DFT results

formula	symmetry	functional	result	experimental value
2H-MoS₂	-	r2SCAN+rVV10	G-modulus 39 GPa; Young modulus 96 GPa	Young's modulus 200 GPa (bulk, approximate)
Nb₂MoO₈	Cm, monoclinic	r2SCAN+rVV10	D_calc 5.17 g cm⁻³; decomposition energy ΔEd (compound minus competing phases) 49 meV atom⁻¹; crystal binding energy relative to isolated atoms 6.43 eV per atom	-